Y6PtCu2 [Immm, no. 71]
functional: r²SCAN
reflectance at 450 nm: 55 %
reflectance at 550 nm: 59 %
reflectance at 633 nm: 58 %
reflectance at 650 nm: 58 %